DFT results

DFT (PBEsol) predicts that Pb substituting for Al (site 2 of 2) in InGaAlSb3 (space group Pm) (1 in 4) has a ΔE_sub of 0.9 eV.
hybrid DFT (HSE06) gives a neutral Sn-on-In antisite in InNiSn (space group F-43m) (24-atom cell) a DOS within ~0.4 eV of EF of 0.295 states/eV per atom.
SevenNet-0+D3(BJ) (machine-learned potential) gives Si on the Al site (site 2 of 2) in defect chalcopyrite CdAl2S4 (space group #82) (sublattice concentration 1/10) a ΔE_sub of 1.2 eV.
HSE06+D3(BJ) predicts that ordered SnS0.25Se1.75 (space group #8) has a computed band gap of 1.4 eV.
vdW-DF2 gives Pb on the Ru site in Ba2LaRuO6 (space group #148) (sublattice concentration 1/4) (remark: not the ground state) a net spin magnetic moment per cell of 8 Bohr magnetons and a maximum local spin moment of 1.664 Bohr magnetons.
r²SCAN+D3(BJ)-ATM predicts that Cl on the Se site in BeAg2SnSe4 (space group #82) (sublattice concentration 1/16) (remark: doubtful) has a computed largest spacing between adjacent energy levels near the Fermi level of 0.570 eV.
DFT (PBEsol) predicts that the (101) surface of Ti4MnIr (space group P4/mmm) (11.5 Å film) has an E_surf of 2.5 J/m².
vdW-DF2 predicts that the (010) surface of Pd5Se (space group C2/m) (6.5 Å film) (remark: doubtful: it includes the strain energy of another functional's geometry) has an E_surf of 0.6 J/m².
hybrid DFT (HSE06) predicts that neutral Hg on the I site in a sheet of HgGaTeI (calculated in a cell of 36 atoms) has a computed largest spacing between adjacent energy levels near the Fermi level of 2.344 eV and a computed energy of the lowest unoccupied state relative to the highest occupied state of 0.000 eV.
DFT (PBEsol) predicts that Zr4Cu3 (space group #139) has a lowest zone-center optical phonon frequency (negative if imaginary) of 73.34 1/cm.
hybrid DFT (HSE06) predicts that neutral Al on the Pt site (site 1 of 2) in Pt3Cu2Al10 (space group #139) (calculated in a cell of 30 atoms) has a DOS within ~0.4 eV of EF of 0.283 states/eV per atom.
SevenNet-l3i5 (machine-learned potential) gives the (101) surface of Co5BSi2 (space group I4/mcm) (5.8 Å film) an E_surf of 1.9 J/m².
DFT (PBEsol) gives Bi on the Sn site in AuIn3SnSb (space group #25) (sublattice concentration 1/4) a DOS within ~0.4 eV of EF of 0.479 states/eV per atom.
PBEsol+DMFT predicts that Cd on the Au site in AuCr4GaS8 (space group #216) (sublattice concentration 1/4) (remark: not the ground state) has a max. long-lived d moment (PM state) of 3.040 Bohr magnetons and a largest instantaneous d-shell moment m_inst of 3.278 Bohr magnetons.
DFT (PBEsol) gives the (001) surface plane of Y2SnTe4 (space group #12) (film thickness 13.5 Å) an E_surf of 0.9 J/m².
optB88-vdW gives a 2D form of RhTeCl (space group #12) (1-layer) a valence band maximum below the vacuum level of 5.6 eV.